compound  symmetry  case  method  remark  result  expt.
TiSiO₄  Cmmm  -  PBEsol  -  incompressibility 257 GPa  -
BaMgC2O6  R-3m  +2.25% biaxial strain in the (10-10) plane  PBE  -  elastic strain energy 4.548 meV/atom; average in-plane stress (tensile positive) 2.728 GPa  -
CdI2-type HfS₂  -  uniaxial strain ∥ [11̄00]: +2%, transverse dimensions constant  r²SCAN+D3(BJ)-ATM  -  ε(0) 26  unstrained HfS2 (CdI2 type, P-3m1): static permittivity 23.1 (in the basal plane, 298 K, from oscillator fit to reflectance, infrared reflectance)
GaP  -  uniaxially strained by -2% along [110]  r2SCAN  -  lowest zone-center optical phonon frequency (negative if imaginary) 361.1 cm⁻¹  -
W2MoSe9  P-3m1  -  r2SCAN  -  density ρ 5.463 g/cm³; mean distance to the closest neighbouring atom 2.446 Å; length of lattice vector a 6.946 Å; c 8.542 Å; mean distance d_avg of the 2 nearest atoms from the Se site 2.459 Å  -
AgPd₂Sn  Pmm2  -  MACE-MPA-0 (machine-learned potential)  without LO-TO splitting  highest Γ-point phonon frequency 169 cm⁻¹  -
ordered Si₂.₅Ge₀.₅C₂  Cm  shear strain of +2.25% between the [100] and [010] directions  PBEsol  -  computed band gap E_g 0.0 eV  -
CsAuBr2Cl  Cm  at 1.5 GPa  PBE  -  computed band gap E_g 0.4 eV  -